Compound, Case, Functional, Shortest H-Ni distance [Å], Mean Voronoi volume of the H solute atoms [Å³]
solute H at the asymmetric Σ75 (3 -4 0)/(2 -11 10) interface between two CsCl-type NiAl grains misoriented by 52.2°, "lowest arrangement found, 3.25 solute atoms per nm²", r2SCAN meta-GGA, 1.56, 7.8